1. AgPt₂Se₃ (space group P3̄m1): r2SCAN ρ 9.75 g/cc, energy relative to the most stable decomposition products -19 meV/atom, cohesion energy 4.02 eV/atom
2. Ho₂MgSi₂ (space group P4/mbm): r2SCAN ρ 6.42 g/cc, energy relative to the most stable decomposition products -51 meV/atom, N(EF) 0.28 per eV per atom